Computed values

We ran r2SCAN+rVV10 on Al(100) slab, initially bare, with H surface coverage of 12.6 atoms per square nanometre (1.27 nm² cell) (remark: from a provisional projection) and found that its ICOHP(H-Al), mean for added H bonded to 2 Al is -3.18 eV and its mean H-Al bond order (ICOBI) for added H bonded to 2 Al is 0.39.